- reaction ScCp2Cl* → Sc(cyclo[CCHCHCHCH])CpCl* + H* on Al/Sc-terminated Al3Sc(111) precovered with 10.3 H per nm², 2.03 nm² cell: optB88-vdW//rev-vdW-DF2 (remark: the same calculation in rev-vdW-DF2 missed its lab check on clean surfaces' barriers; any barrier to entering the layer is left out) transition-state energy referenced to the vapor-phase reactant -0.10 eV
- reaction Co(CH2CHCH2)(CO)3* → Co(CH2CHCH)(CO)3* + H* on Si-terminated CoSi2(111) precovered with 2.7 N(CH3)2 per nm², 1.49 nm² cell: r2SCAN+rVV10//rev-vdW-DF2 (remark: the same calculation in rev-vdW-DF2 missed its lab check on clean surfaces' barriers; any barrier to entering the layer is left out) transition-state energy referenced to the vapor-phase reactant -0.62 eV
- CH3CH(CH3)OH* → CH3CH(CH3)O* + H* on Mo(110) already carrying 4.5 × 10¹⁴ N(CH3)2/cm², 1.12 nm² cell: rev-vdW-DF2 (remark: this method missed its lab check on clean surfaces' barriers; the layer rearranges into a higher form than its reference, and a lower one may exist; any barrier to entering the layer is left out) transition-state energy referenced to the vapor-phase reactant 0.09 eV
- reaction SiH3N(CH3)2* → N(CH3)2* + SiH3* on Ni/Si-terminated NiSi(111) precovered with 1.9 dmap per nm², 1.54 nm² cell, dmap: 1-dimethylamino-2-propoxide: r2SCAN+rVV10//rev-vdW-DF2 (remark: the same calculation in rev-vdW-DF2 missed its lab check on clean surfaces' barriers; the layer has a lower arrangement that the search missed; any barrier to entering the layer is left out) transition-state energy referenced to the vapor-phase reactant -0.77 eV
- the reaction chd* → cyclo[CH2CHCHCHCHCH]* + H* on Ir(111) precovered with 2.9 CH2CHCH2 per nm², 1.03 nm² cell, chd: 1,3-cyclohexadiene: r2SCAN+rVV10//rev-vdW-DF2 (remark: the same calculation in rev-vdW-DF2 missed its lab check on clean surfaces' barriers; the layer rearranges into a higher form than its reference, and a lower one may exist; any barrier to entering the layer is left out) transition-state energy referenced to the vapor-phase reactant -1.68 eV
- elementary step SiHCl3* → SiCl3* + H* on the Si termination of NbSi2(10-12) at 9.1 nm⁻² Cl precoverage, 1.53 nm² cell: rev-vdW-DF2 (remark: this method missed its lab check on clean surfaces' barriers; the layer has a lower arrangement that the search missed; the surface itself rearranges; counts from the reactant's rearranged layer; the top may be too high, as its layer is in a higher form than the reactant's; the search may have missed a lower arrangement of the layer; may include a further rebuilding of the surface) transition-state energy referenced to the vapor-phase reactant 1.39 eV
- H2* → 2 H* on C2H5-precovered Ru(0001) (3.9 C2H5/nm²), 1.02 nm² cell: RPBE//rev-vdW-DF2 (remark: any barrier to entering the layer is left out) transition-state energy referenced to the vapor-phase reactant 0.01 eV
- AlCl3* → AlCl2* + Cl* on Al/Ni-terminated NiAl(110) with 3.7 Cp/nm² preadsorbed, 1.64 nm² cell: RPBE//rev-vdW-DF2 (remark: the saddle has no imaginary mode on a rigid slab; any barrier to entering the layer is left out) transition-state energy referenced to the vapor-phase reactant 1.60 eV
- dissociation of adsorbed Al(CH3)2Cl into adsorbed Al(CH3)2 and adsorbed Cl on the Al-terminated (110) surface of Al3Ti precovered with 10.0 Cl per nm², 1.4 nm² cell: rev-vdW-DF2 (remark: this method missed its lab check on clean surfaces' barriers; the surface itself rearranges; counts from the reactant's rearranged layer; may include a further rebuilding of the surface) transition-state energy referenced to the vapor-phase reactant 2.45 eV
- reaction SiH2I2* → SiH2I* + I* on Si-terminated NiSi2(111) precovered with 1.7 PF3 per nm², 1.15 nm² cell: rev-vdW-DF2 (remark: this method missed its lab check on clean surfaces' barriers; any barrier to entering the layer is left out; only an estimate, as no saddle converged) transition-state energy referenced to the vapor-phase reactant -0.47 eV
- reaction AlH3(N(CH3)3)* → AlH2(N(CH3)3)* + H* on Al/Rh-terminated RhAl(110) precovered with 15.8 Al per nm², 1.01 nm² cell: RPBE//rev-vdW-DF2 (remark: the barrier may be too high, as the path starts above the reactants' lowest state; the surface itself rearranges) transition-state energy referenced to the vapor-phase reactant 0.05 eV, difference in gas-referenced transition-state energy between the covered and clean surfaces (covered − clean) 2.23 eV
- Si3H8* → SiH3SiH2* + SiH3* step on Si-terminated tetragonal-phase WSi2(112) at an Br pre-coverage of 6.4 nm⁻², 1.24 nm² cell: r2SCAN+rVV10//rev-vdW-DF2 (remark: the same calculation in rev-vdW-DF2 missed its lab check on clean surfaces' barriers; the layer has a lower arrangement that the search missed; the surface itself rearranges; the layer rearranges into a higher form than its reference, and a lower one may exist; DFT didn't follow the whole path) transition-state energy referenced to the vapor-phase reactant 1.24 eV, difference in gas-referenced transition-state energy between the covered and clean surfaces (covered − clean) 1.33 eV
- reaction Rh(CH2CHCHCH2)(Cp)* → Rh(CH2CHCCH2)(Cp)* + H* on Rh(111) precovered with 12.7 H per nm², 1.57 nm² cell: RPBE//rev-vdW-DF2 (remark: the barrier may be too high, as the path starts above the reactants' lowest state) transition-state energy referenced to the vapor-phase reactant 2.13 eV
- elementary step MoO2Cl2* → MoO2Cl* + Cl* on the Si termination of Mo3Si(110) at 11.8 nm⁻² O precoverage, 1.35 nm² cell: rev-vdW-DF2 (remark: this method missed its lab check on clean surfaces' barriers; the layer has a lower arrangement that the search missed; the surface itself rearranges; the layer rearranges into a higher form than its reference, and a lower one may exist; any barrier to entering the layer is left out) transition-state energy referenced to the vapor-phase reactant -0.75 eV
- chlorine transfer to the surface (SiH2Cl2* → SiH2Cl* + Cl*) on Si-terminated C54-TiSi2(111) with an initial I adatom density of 5.9 nm⁻², 1.36 nm² cell: RPBE//rev-vdW-DF2 (remark: the layer has a lower arrangement that the search missed; the surface itself rearranges; counts from the reactant's rearranged layer; the saddle is mainly another motion than the bond's breaking) transition-state energy referenced to the vapor-phase reactant 2.15 eV
- reaction Cu(hfac)(cod)* → Cu(cyclo[CH2CH2CHCHCH2CHCHCH])(hfac)* + H* on Al-terminated θ-CuAl2(001) precovered with 13.7 H per nm², 1.83 nm² cell, cod: 1,5-cyclooctadiene, hfac: hexafluoroacetylacetonate: rev-vdW-DF2 (remark: this method missed its lab check on clean surfaces' barriers; the surface itself rearranges; the layer rearranges into a higher form than its reference, and a lower one may exist; may include a further rebuilding of the surface; any barrier to entering the layer is left out) transition-state energy referenced to the vapor-phase reactant -1.17 eV